Calculated properties

compound & symmetry & system & theory & remark & result & experiment \\
\hline
Cs2NaMnF6 & Fm-3m & - & r²SCAN & - & D(E) averaged from about 0.2 eV below to about 0.2 eV above EF 0.503 states/eV per atom; spin polarization near EF 100 %; maximum local spin moment 3.747 μ_B & - \\
rhombohedral B₁₃N₂ & - & under an applied pressure of 16 GPa & r²SCAN & - & (V − V0)/V0 -5.618 % & - \\
LiNb₂AgO₆ & R32 & uniaxially strained by +1% along [0001] & PET-OMat-S (machine-learned potential) & - & strain-induced change in total energy 0.590 meV atom⁻¹; uniaxial stress (tension positive) 1.611 GPa & - \\
TiMoRu₃Ir₃ & P4mm & - & WC & - & theoretical energy gap 0.00 eV & - \\
tetragonal tungsten disilicide & - & - & revTPSS & - & theoretical energy gap 0.00 eV & WSi2 (hexagonal, P6222): band gap = 0.4 eV (film, resistivity vs temperature) \\
Nb₃NiSi₄ & Pm & - & MACE-MPA-0 (machine-learned potential) & - & isotropic shear modulus μ (Hill approximation) 72.40 GPa; Hill-averaged Young's modulus 193.4 GPa & - \\
WC-type niobium nitride & P6̄m2 & (101̄0)-plane biaxial strain: -2.4% & GGA-PBEsol & doubtful & strain-induced change in total energy 30.34 meV atom⁻¹ & - \\
CdPtH₆ & R3̄ & under an applied pressure of 6 GPa & GGA-PBEsol & - & mh* (harmonic average over directions) 0.495 m₀ & - \\